Computed values

r²SCAN run on FePt6Rh2 (space group P42/mnm) finished: Fe 3d contribution to N(EF) in states per eV per Fe atom = 0.20, Rh 4d contribution to N(EF) in states per eV per Rh atom = 1.20, Pt 5d contribution to N(EF) in states per eV per Pt atom = 0.72
r²SCAN run on Ba3Zn4Ga2 (space group C2/m) finished: Ba 5d contribution to N(EF) in states per eV per Ba atom = 0.95, Zn 3d contribution to N(EF) in states per eV per Zn atom = 0.012, Ga 4s contribution to N(EF) in states per eV per Ga atom = 0.030, Ga 4p contribution to N(EF) in states per eV per Ga atom = 1.26
r²SCAN run on CaSi2SrZn2 (space group P-3m1) finished: Sr 4d contribution to N(EF) in states per eV per Sr atom = 0.34, Ca 3d contribution to N(EF) in states per eV per Ca atom = 0.19, Zn 3d contribution to N(EF) in states per eV per Zn atom = 0.003, Si 3p contribution to N(EF) in states per eV per Si atom = 0.096
r²SCAN run on GaSn3Ti5 (space group P63/mcm) finished: Ti 3d contribution to N(EF) in states per eV per Ti atom = 1.05, Ga 4s contribution to N(EF) in states per eV per Ga atom = 0.007, Ga 4p contribution to N(EF) in states per eV per Ga atom = 0.25, Sn 5s contribution to N(EF) in states per eV per Sn atom = 0.007, Sn 5p contribution to N(EF) in states per eV per Sn atom = 0.099
r²SCAN run on ordered Ba0.5Ca0.5Mg3 (space group Amm2) finished: Ba 5d contribution to N(EF) in states per eV per Ba atom = 1.41, Ca 3d contribution to N(EF) in states per eV per Ca atom = 0.72
r²SCAN run on Cu4Ge4Hf3 (space group Immm) finished: Hf 5d contribution to N(EF) in states per eV per Hf atom = 1.01, Cu 3d contribution to N(EF) in states per eV per Cu atom = 0.096, Ge 4s contribution to N(EF) in states per eV per Ge atom = 0.019, Ge 4p contribution to N(EF) in states per eV per Ge atom = 0.14
r²SCAN run on GaTi2V (space group P4/mmm) finished: Ti 3d contribution to N(EF) in states per eV per Ti atom = 1.34, V 3d contribution to N(EF) in states per eV per V atom = 1.22, Ga 4s contribution to N(EF) in states per eV per Ga atom = 0.010, Ga 4p contribution to N(EF) in states per eV per Ga atom = 0.22
r²SCAN run on V2MnPd8 (space group C2/m) finished: V 3d contribution to N(EF) in states per eV per V atom = 1.39, Mn 3d contribution to N(EF) in states per eV per Mn atom = 0.17, Pd 4d contribution to N(EF) in states per eV per Pd atom = 0.32
r²SCAN run on InPd2Sr2 (space group Fdd2) finished: Sr 4d contribution to N(EF) in states per eV per Sr atom = 0.41, Pd 4d contribution to N(EF) in states per eV per Pd atom = 0.22, In 5s contribution to N(EF) in states per eV per In atom = 0.035, In 5p contribution to N(EF) in states per eV per In atom = 1.20
r²SCAN run on FeGe3La (space group Cmmm) finished: La 5d contribution to N(EF) in states per eV per La atom = 0.48, La 4f contribution to N(EF) in states per eV per La atom = 0.051, Fe 3d contribution to N(EF) in states per eV per Fe atom = 0.75, Ge 4s contribution to N(EF) in states per eV per Ge atom = 0.018, Ge 4p contribution to N(EF) in states per eV per Ge atom = 0.15
r²SCAN run on Li7Sn3 (space group P21/m) finished: Sn 5s contribution to N(EF) in states per eV per Sn atom = 0.025, Sn 5p contribution to N(EF) in states per eV per Sn atom = 0.43
r²SCAN run on filled skutterudite Fe4P12Y finished: Y 4d contribution to N(EF) in states per eV per Y atom = 0.066, Fe 3d contribution to N(EF) in states per eV per Fe atom = 0.72, P 3p contribution to N(EF) in states per eV per P atom = 0.23
r²SCAN run on PtScSr (space group P4/nmm) finished: Sr 4d contribution to N(EF) in states per eV per Sr atom = 0.78, Sc 3d contribution to N(EF) in states per eV per Sc atom = 1.33, Pt 5d contribution to N(EF) in states per eV per Pt atom = 0.14
r²SCAN run on PdSiY (space group Pmmn) finished: Y 4d contribution to N(EF) in states per eV per Y atom = 0.36, Pd 4d contribution to N(EF) in states per eV per Pd atom = 0.16, Si 3p contribution to N(EF) in states per eV per Si atom = 0.28
r²SCAN run on Au3CuGe (space group P21/m) finished: Cu 3d contribution to N(EF) in states per eV per Cu atom = 0.096, Au 5d contribution to N(EF) in states per eV per Au atom = 0.082, Ge 4s contribution to N(EF) in states per eV per Ge atom = 0.067, Ge 4p contribution to N(EF) in states per eV per Ge atom = 0.39
r²SCAN run on MnPt3 (space group Cmmm) finished: Mn 3d contribution to N(EF) in states per eV per Mn atom = 0.19, Pt 5d contribution to N(EF) in states per eV per Pt atom = 0.87
r²SCAN run on Ga3LaRu2 (space group Cmcm) finished: La 5d contribution to N(EF) in states per eV per La atom = 0.49, La 4f contribution to N(EF) in states per eV per La atom = 0.071, Ru 4d contribution to N(EF) in states per eV per Ru atom = 0.91, Ga 4s contribution to N(EF) in states per eV per Ga atom = 0.020, Ga 4p contribution to N(EF) in states per eV per Ga atom = 0.21
r²SCAN+rVV10 run on InSn2Sb (space group I-42d) finished: In 5s contribution to N(EF) in states per eV per In atom = 0.001, In 5p contribution to N(EF) in states per eV per In atom = 0.013, Sn 5s contribution to N(EF) in states per eV per Sn atom = 0.002, Sn 5p contribution to N(EF) in states per eV per Sn atom = 0.013, Sb 5s contribution to N(EF) in states per eV per Sb atom = 0.002, Sb 5p contribution to N(EF) in states per eV per Sb atom = 0.012
r²SCAN run on MgNiRhSb (space group F-43m) finished: Ni 3d contribution to N(EF) in states per eV per Ni atom = 0.76, Rh 4d contribution to N(EF) in states per eV per Rh atom = 0.80, Sb 5s contribution to N(EF) in states per eV per Sb atom = 0.086, Sb 5p contribution to N(EF) in states per eV per Sb atom = 0.47
r²SCAN run on LaRhSi3 (space group I4mm) finished: La 5d contribution to N(EF) in states per eV per La atom = 0.29, La 4f contribution to N(EF) in states per eV per La atom = 0.11, Rh 4d contribution to N(EF) in states per eV per Rh atom = 0.31, Si 3p contribution to N(EF) in states per eV per Si atom = 0.26
r²SCAN run on BaGe2Mg2 (space group I4/mmm) finished: Ba 5d contribution to N(EF) in states per eV per Ba atom = 0.25, Ge 4s contribution to N(EF) in states per eV per Ge atom = 0.026, Ge 4p contribution to N(EF) in states per eV per Ge atom = 0.22
r²SCAN run on CSn3Y5 (space group P63/mcm) finished: Y 4d contribution to N(EF) in states per eV per Y atom = 0.69, Sn 5s contribution to N(EF) in states per eV per Sn atom = 0.009, Sn 5p contribution to N(EF) in states per eV per Sn atom = 0.58, C 2p contribution to N(EF) in states per eV per C atom = 0.50
r²SCAN run on Ag2Al2Zn (space group C2/c) finished: Ag 4d contribution to N(EF) in states per eV per Ag atom = 0.046, Zn 3d contribution to N(EF) in states per eV per Zn atom = 0.008, Al 3p contribution to N(EF) in states per eV per Al atom = 0.26
r²SCAN run on PdRh (space group P3m1) finished: Rh 4d contribution to N(EF) in states per eV per Rh atom = 1.67, Pd 4d contribution to N(EF) in states per eV per Pd atom = 1.33